Simulation summary

DFT-r2SCAN run on 4H-SiC (#186), H–Mg defect pair (H_i–Mg_Si), 4H polytype, charge -1, Cs symmetry finished: H–C bond length at the defect = 1.086 Å, total spin magnetic moment = 0 μB